Computed values

tetragonal Ba2Ag6As5 (I4/mmm); SevenNet-l3i5 (machine-learned potential); cell volume per atom 23 Å³ per atom
triclinic LiAgCdGeSe3Te (P1); PET-OMat-S (machine-learned potential); cell volume per atom 28 Å³ per atom